First-principles data

crystal, symmetry, system, experiment, theory, calculated band gap [eV]
Cs2PtCl2Br2, Pmm2, -3% biaxial strain in the (001) plane, -, HSE06, 3.34
Sc₃GeTe₂, Immm, -, -, N12, 0.00
Zn6S2TeSe3, P1, -, -, evGW0@r2SCAN, 2.82
V₃In, Cmmm, -, "V3In (A15, Pm-3n): band gap = 0 eV (a metal, no gap)", r2SCAN, 0.00